## NaKHCl (space group I4̄m2)
PBE results
remark: doubtful: it includes the strain energy of another functional's geometry
energy of mixing from NaKCl2 and NaKH2 in the P4/mmm structure: 28.82 meV/atom

## Na₂K₂H₃Cl (space group I4/mmm)
PBEsol results
remark: doubtful: the cell and its end members may not have kept one structure
energy of mixing from NaKCl2 and NaKH2 in the P4/mmm structure: 40.26 meV/atom

## Na₂K₂HCl₃ (space group I4/mmm)
MACE-MPA-0 (machine-learned potential) results
remark: doubtful: the cell and its end members may not have kept one structure
energy of mixing from NaKCl2 and NaKH2 in the P4/mmm structure: 23.77 meV/atom